{"compound": "zircon-type HfSiO4", "system": "La_Hf-V_O complex, charge -1, atom: Si with 3 O at 1.67 to 1.69 Å, 1.4 Å from the defect", "method": "DFT-r2SCAN", "remark": "the vacancy's electrons may be shared out unevenly", "ground-state Bader charge of Si [e]": 1.87, "Δq_Bader(Si) relative to the pristine bulk [e]": -1.32}
{"compound": "Si atom inserted into amorphous Mo2C", "system": "relaxed from the largest voids, mean over sites", "method": "DFT-r2SCAN", "remark": "a learned potential made the glass", "Si Bader charge in the transition state for the lowest-barrier migration hop [e]": 0.40, "Bader atomic volume of Si at the saddle point of the lowest-barrier jump [Å^3]": 11.4, "Si magnetic moment at the saddle point of the easiest hop [Bohr magnetons]": 0, "shortest interatomic distance to Si at the saddle point of the minimum-barrier jump [Å]": 1.98}
{"compound": "bare β-Si3N4(0001)", "system": "surface Si atom (bonded to 3 N, and to C of the adsorbate; 0.2 Å below the adsorbate-free surface's top heavy atom) beside intact adsorbed HfCp(NMe2)3, coverage 0.67 per nm²", "method": "r2SCAN on r2SCAN+rVV10 geometries", "remark": "the surface is metastable, as it has a lower form; partly dissociated, with a bond stretched by over 18%; at best metastable, as a reacted form is lower", "ground-state Bader charge of Si [e]": 2.97, "Bader atomic charge q(Si) in the core-hole final state, hole charge counted [e]": 2.58}
{"compound": "Si(111)-2×2 with adatoms plus rest atoms, clean", "system": "surface Si atom (bonded to 3 Si, and to N of the adsorbate; 1.1 Å below the adsorbate-free surface's top heavy atom) beside intact adsorbed pyridine, coverage 0.65 per nm²", "method": "r2SCAN on r2SCAN+rVV10 geometries", "remark": "the real surface's full reconstruction is left out", "ground-state Bader charge of Si [e]": 0.72, "Bader atomic charge q(Si) in the core-hole final state, hole charge counted [e]": -0.48}
{"compound": "4H-SiC", "system": "F_C-Ti_Si complex, 4H polytype, charge -1, on the C site with 4 Si at 1.89 Å and the Si site with 4 C at 1.89 to 1.90 Å, atom: Si with 1 F at 1.60 Å and 3 C at 1.83 to 1.84 Å, 1.6 Å from the defect", "method": "DFT-r2SCAN", "ground-state Bader charge of Si [e]": 2.86, "Δq_Bader(Si) relative to the pristine bulk [e]": 0.12}